DFT results

Ba3O7Ti2 (space group I4/mmm, no. 139)
functional: r²SCAN
formation energy: -3.33 eV per atom

BeRu2W (space group Fm-3m, no. 225)
functional: r²SCAN
formation energy: -0.24 eV per atom

Na2Mg(SO3)2·2H2O (space group P-1)
functional: r²SCAN+rVV10
formation energy: -1.67 eV per atom

Rb16Hg7PdF32 (space group P4/mmm)
functional: r²SCAN0
formation energy: -2.43 eV per atom

Hf2MgN3 (space group Immm, no. 71)
functional: r²SCAN
formation energy: -1.76 eV per atom

Ag3BiSe4 (space group P21/c)
functional: r²SCANh
formation energy: -0.20 eV per atom

Cu2InGaTe4 (space group I-4)
functional: HSE06+D3
formation energy: -0.33 eV per atom

Ca4LiNi (space group C2/c, no. 15)
functional: r²SCAN+rVV10
formation energy: 0.03 eV per atom

C2N2Se (space group Cmce, no. 64)
functional: r²SCAN+rVV10
formation energy: 0.71 eV per atom

Ge7O40SSn24 (space group P1, no. 1)
functional: r²SCANh
formation energy: -1.41 eV per atom

Ag2AlInTe4 (space group I-4, no. 82)
functional: r²SCAN+rVV10
formation energy: -0.36 eV per atom

NiSbS (space group P213)
functional: r²SCAN
formation energy: -0.35 eV per atom

Ba3Nb4O12 (space group P4/mmm, no. 123)
functional: HSE06
formation energy: -2.92 eV per atom

Hf2Nb3Si4 (space group P21/c, no. 14)
functional: r²SCAN
formation energy: -0.86 eV per atom

O8Sr6Zr (space group Fm-3m, no. 225)
functional: r²SCAN
formation energy: -3.17 eV per atom

ThCr2Si2-type Co2Si2Sr
functional: r²SCAN
formation energy: -0.45 eV per atom

CoGa3GeHo (space group I4mm, no. 107)
functional: GGA-PBEsol
formation energy: -0.54 eV per atom

Lu2O13Te5 (space group P-1, no. 2)
functional: r²SCAN+D4
formation energy: -1.88 eV per atom

InNb2O6 (space group C2/m, no. 12)
functional: r²SCAN
formation energy: -2.51 eV per atom

B4Y (space group P4/mbm, no. 127)
functional: r²SCAN+rVV10
formation energy: -0.67 eV per atom
experimental value: formation enthalpy = -261.7 kJ/mol (UB4 type, 298 K, reaction calorimetry with Pt)

S16ScW7 (space group P-6m2, no. 187)
functional: HSE06+D3
formation energy: -0.89 eV per atom

Bi2O5Si (space group Cmc21, no. 36)
functional: r²SCAN+rVV10
formation energy: -2.05 eV per atom

Ga2Pd5Y (space group I4/mmm, no. 139)
functional: r²SCAN
formation energy: -0.79 eV per atom

Au3Ba3Zn (space group C2/m, no. 12)
functional: r²SCAN+rVV10
formation energy: -0.66 eV per atom